At the r²SCAN+rVV10 level, the etch step (*O)3Si(OH) + HF(g) + NH3(g) → (*O)2SiF(OH) + *OH + NH3(g) (HF breaking the Si-O back bond, with NH3 as the proton's relay) on α-quartz SiO2(10-10) with 7.6 vicinal silanols per nm² (1.31 nm² cell) shows a length of the newly formed Si–F bond in the product of 1.59 Å and a length of the newly formed O–H bond in the product of 0.98 Å.